First-principles data

## LiEuYF6 (P312)
r²SCAN+U, with Eu²⁺ and U = 5 eV results
energy gap E_g including the 4f states at the r2SCAN+U level: 3.07 eV

## C2EuMgO6 (R32)
r²SCAN+U, with Eu²⁺ and U = 5 eV results
energy gap E_g including the 4f states at the r2SCAN+U level: 3.48 eV

## Eu2SiSe4 (P21)
r²SCAN+U, with Eu²⁺ and U = 5 eV results
energy gap E_g including the 4f states at the r2SCAN+U level: 2.09 eV

## BEuInS3 (P-6)
r²SCAN+U, with Eu²⁺ and U = 5 eV results
energy gap E_g including the 4f states at the r2SCAN+U level: 1.14 eV

## AsO4Yb (I41/amd), U: 5, valence: 3
r²SCAN+U, with Yb³⁺ and U = 5 eV results
energy gap E_g including the 4f states at the r2SCAN+U level: 3.29 eV

## Cl6Eu2Mg (P-3)
r²SCAN+U, with Eu²⁺ and U = 5 eV results
energy gap E_g including the 4f states at the r2SCAN+U level: 4.24 eV

## EuMgNbO6Sr (Cm), U: 5, valence: 3
r²SCAN+U, with Eu³⁺ and U = 5 eV results
energy gap E_g including the 4f states at the r2SCAN+U level: 1.51 eV

## EuGa2Se4 (Cccm)
r²SCAN+U, with Eu²⁺ and U = 5 eV results
energy gap E_g including the 4f states at the r2SCAN+U level: 1.75 eV

## A-type Eu2O3 (P-3m1), U: 5, valence: 3
r²SCAN+U, with Eu³⁺ and U = 5 eV results
energy gap E_g including the 4f states at the r2SCAN+U level: 1.97 eV

## KEuO2 (R-3m), U: 5, valence: 3
r²SCAN+U, with Eu³⁺ and U = 5 eV results
energy gap E_g including the 4f states at the r2SCAN+U level: 2.18 eV

## EuGaCl3 (Cmcm)
r²SCAN+U, with Eu²⁺ and U = 5 eV results
energy gap E_g including the 4f states at the r2SCAN+U level: 2.65 eV

## CaEu4F10 (Immm)
r²SCAN+U, with Eu²⁺ and U = 5 eV results
energy gap E_g including the 4f states at the r2SCAN+U level: 2.46 eV

## Eu4F4Se3 (Amm2)
r²SCAN+U, with Eu²⁺ and U = 5 eV results
energy gap E_g including the 4f states at the r2SCAN+U level: 0.11 eV

## Eu2CoRhN2 (Pmmm), U: 5, valence: 2
r²SCAN+U, with Eu²⁺ and U = 5 eV results
energy gap E_g including the 4f states at the r2SCAN+U level: 0.00 eV

## Eu2I6Pb (R-3m)
r²SCAN+U, with Eu²⁺ and U = 5 eV results
energy gap E_g including the 4f states at the r2SCAN+U level: 2.45 eV

## AuEuP (P63/mmc)
r²SCAN+U, with Eu²⁺ and U = 5 eV results
energy gap E_g including the 4f states at the r2SCAN+U level: 0.00 eV